DFT results

cubic barium tin oxide(110) surface (Pm3̄m), cubic perovskite structure, 17.5 Å slab, relaxed in the 1×1 cell, a cut that shares one atomic plane's atoms between the two sides, with O outermost on both sides, for the outermost O atom / r2SCAN meta-GGA (remark: may depend on the slab's thickness) / outward displacement from the ideal bulk position -0.28 Å / magnitude of the lateral shift from the unrelaxed bulk position 0.07 Å / q_Bader -1.27 e / closest O-Sn contact 1.941 Å
cubic aluminium (Fm3̄m), A-step kink (close-packed edge, square microfacet) on (111) terraces, 6-fold coordinated Al site (neighbors within 3.41 Å) on vicinal (9 7 13) with 9.5 Å wide terraces and a kink–kink distance of 7.1 Å, no reconstruction / DFT (PBEsol) / outward displacement from the bulk position normal to the vicinal surface -0.12 Å / average bond length change relative to bulk -2.6 %
cubic BZO(110) surface (Pm3̄m), cubic perovskite structure, 17.8 Å slab, relaxed in the 1×1 cell, a cut that shares one atomic plane's atoms between the two sides, with O outermost on both sides, for the outermost O atom / r2SCAN meta-GGA / outward displacement from the ideal bulk position -0.46 Å / magnitude of the lateral shift from the unrelaxed bulk position 0.29 Å / q_Bader -1.32 e / closest O-Zr contact 1.92 Å
cubic nickel (Fm3̄m), kink in a close-packed, triangular-microfaceted step of type B bounding the (111) terrace, 10-fold coordinated Ni site (neighbors within 2.94 Å) on vicinal (9 11 5) with 7.1 Å wide terraces and a kink–kink distance of 6.1 Å, no reconstruction / DFT (PBEsol) / outward displacement from the bulk position normal to the vicinal surface 0.03 Å / average bond length change relative to bulk -0.3 % / occupied d-band center relative to the Fermi level -1.92 eV / atomic moment μ_at 0.65 Bohr magnetons
trigonal Ni₂Al₃(101̄0) surface (P3̄m1), D5₁₃, relaxed 1×1 cell, 17.3 Å non-symmetric slab, cut between layers 1.16 Å apart, Al-terminated bottom and Ni/Al-terminated top, top (Ni/Al) surface, Al located 0.93 Å under the topmost atom / r2SCAN meta-GGA / outward displacement from the ideal bulk position 0.07 Å / magnitude of the lateral shift from the unrelaxed bulk position 0.03 Å / q_Bader 1.73 e / closest Al-Ni contact 2.395 Å
tetragonal vanadium trialuminide(101) surface (I4/mmm), Al3Ti-type (D0_22), relaxed 1×1 slab of 17.0 Å, cut across a 0.85 Å interlayer spacing, Al termination on both faces, on one face the V site 0.98 Å under the topmost atom / r2SCAN meta-GGA (remark: r2SCAN probably overstates the clean faces' magnetism) / outward displacement from the ideal bulk position 0.00 Å / magnitude of the lateral shift from the unrelaxed bulk position 0.03 Å / q_Bader 0.18 e / closest V-Al contact 2.63 Å / atomic moment μ_at 1.89 Bohr magnetons
cubic ruthenium monoaluminide(311) surface (Pm3̄m), Ru termination, Ru site 0.62 Å deeper than the outermost atom, 16.2 Å slab with Al-terminated back face, cleaved at a 0.45 Å interplanar gap, geometry optimized with 1×1 periodicity / r2SCAN meta-GGA (remark: r2SCAN probably overstates the clean faces' magnetism) / outward displacement from the ideal bulk position 0.02 Å / magnitude of the lateral shift from the unrelaxed bulk position 0.23 Å / q_Bader -0.99 e / nearest-neighbour Ru-Ru distance 2.431 Å / atomic moment μ_at 0.00 Bohr magnetons
hexagonal Ti₂AlC(112̄0) surface (P6₃/mmc), MAX-phase structure, 12.2 Å slab, relaxed in the 1×1 cell, cut between atomic planes 1.53 Å apart, with Ti, Al and C outermost on both sides, for the C atom 0.04 Å below the outermost atom / r2SCAN meta-GGA (remark: may depend on the slab's thickness; r2SCAN probably overstates the clean faces' magnetism) / outward displacement from the ideal bulk position -0.07 Å / magnitude of the lateral shift from the unrelaxed bulk position 0.00 Å / q_Bader -1.75 e / closest C-Ti contact 2.002 Å / atomic moment μ_at 0.02 Bohr magnetons
cubic molybdenum (Im3̄m), kink in the [1̄11]-directed step bounding the (211) terrace, 9-fold coordinated Mo site (neighbors within 3.25 Å) on vicinal (15 7 10) with 11.6 Å wide terraces and a kink–kink distance of 8.1 Å, no reconstruction / DFT (PBEsol) / outward displacement from the bulk position normal to the vicinal surface -0.13 Å / average bond length change relative to bulk -2.0 % / occupied d-band center relative to the Fermi level -2.33 eV
hexagonal tantalum mononitride(011̄2) surface (P6̄m2), WC-type structure, relaxed 1×1 slab of 16.3 Å, cut between atomic planes spaced 0.42 Å, one face ending in N and the other in Ta, Ta-terminated face, Ta atom 2.41 Å deeper than the outermost atom / r2SCAN meta-GGA (remark: r2SCAN probably overstates the clean faces' magnetism) / outward displacement from the ideal bulk position 0.00 Å / magnitude of the lateral shift from the unrelaxed bulk position 0.01 Å / q_Bader 1.67 e / closest Ta-N contact 2.174 Å / atomic moment μ_at 0.02 Bohr magnetons
cubic cobalt metal (Fm3̄m), kink in a close-packed, triangular-microfaceted step of type B bounding the (111) terrace, 8-fold coordinated Co site (neighbors within 2.94 Å) on vicinal (9 11 5) with 7.1 Å wide terraces and a kink–kink distance of 6.1 Å, no reconstruction / DFT (PBEsol) / outward displacement from the bulk position normal to the vicinal surface -0.09 Å / average bond length change relative to bulk -1.5 % / occupied d-band center relative to the Fermi level -2.03 eV / atomic moment μ_at 1.74 Bohr magnetons
NiAl (Pm-3m), kink in the step along [1-11] on the (110) surface, unreconstructed, from the vicinal (10 7 -2) surface with kinks 11.6 Å apart and terraces 8.5 Å wide, the sort of kink that has 0.5 fewer Al atoms than the crystal and its terraces would have, for the Ni atom with 11 neighbours within 2.98 Å / DFT (PBEsol) / outward displacement from the bulk position normal to the vicinal surface -0.04 Å / average bond length change relative to bulk -0.5 % / occupied d-band center relative to the Fermi level -1.93 eV
Rh (Fm-3m), step along [001] on the (110) surface, unreconstructed, one layer high, from the vicinal (650) surface with terraces 14.7 Å wide, for the Rh atom with 6 neighbours within 3.20 Å / DFT (PBEsol) / outward displacement from the bulk position normal to the vicinal surface -0.15 Å / average bond length change relative to bulk -2.6 % / occupied d-band center relative to the Fermi level -2.19 eV
trigonal silicon dioxide(011̄2) surface (P3₁21), α-quartz structure, 16.0 Å slab, relaxed in the 1×1 cell, cut between atomic planes 0.23 Å apart, with O outermost on one side and Si on the other, on the side cut with O outermost, for the O atom 0.22 Å below the outermost atom / r2SCAN meta-GGA (remark: a lower magnetic state may have been missed; may depend on the slab's thickness; the slab may have begun to change phase, so it may depend on the thickness; the clean faces are a reconstruction, which may need heat to form; the indices depend on the axes' setting, which may be turned 180° about c from the usual one) / outward displacement from the ideal bulk position -0.08 Å / magnitude of the lateral shift from the unrelaxed bulk position 1.21 Å / q_Bader -1.61 e / closest O-Si contact 1.658 Å